crystal  symmetry  system  functional  remark  result
epsilon-Ti2N  P42/mnm  -  r2SCAN + SOC  not checked against measurements  resistivity–mean free path product for transport along a, constant-λ approximation 20.6 ×10⁻¹⁶ Ω m²; (ρ₀λ)_c, constant mean free path 7.39 ×10⁻¹⁶ Ω m²; ρλ averaged over directions at constant λ 12.9 ×10⁻¹⁶ Ω m²
gaseous AlMe2(OSiH3)  -  name: dimethyl(siloxo)aluminium  binary-encounter-Bethe (BEB) theory on Hartree-Fock orbitals with an ωB97M-V threshold  not checked against measurements  peak electron-impact TICS 13.9 Å²; electron energy E_max at peak ionization cross section 72 eV